Computed values

Crystal	Symmetry	System	Functional	Remark	Result	lab value
1T-TiSe2	P-3m1	As-for-Se substitution, with 12.5% arsenic	r2SCAN+D3(BJ)	-	lattice constant a 3.530 Å; lattice constant c 5.913 Å; mean distance from the doped site to its 3 nearest neighbours 2.542 Å; change in volume per atom -2.259 %	-
wurtzite GaAs	P6_3mc	(10-10) facet, 10.4 Å thin film	PBEsol	-	ionization potential 4.94 eV	GaAs (F-43m): ionisation energy = 5.47 eV (vacuum-cleaved surface)
HfTi3N4	Pmmm	neutral vacant N site (site 2 of 3), vs. pure elements, 32 atoms/cell	PET-MAD-S 1.6 (machine-learned potential)	-	formation energy 2.93 eV	-
BaSrZrTiO6	Pmmm	-	PBE	-	formation energy -3.16 eV per atom	-
Al2O3	R-3	(11-20) facet, 9.6 Å thin film	PBE0@PBE	-	ionization potential 9.05 eV	-
BaCl2	Pnma	neutral vacant Ba site, Cl-rich limit, 24-atom supercell	r2SCAN	doubtful: it includes the strain energy of another functional's geometry	formation energy 1.08 eV	-
SiGe2N4	Fd-3m	-	PBEsol	-	computed band gap 1.65 eV	-
black As	-	atomically thin sheet, thickness of 3 layers	PBE+D3(BJ)	-	mean distance to the nearest neighbour 2.482 Å; height between the outermost atoms 13.24 Å; mean spacing of the layers 5.406 Å	-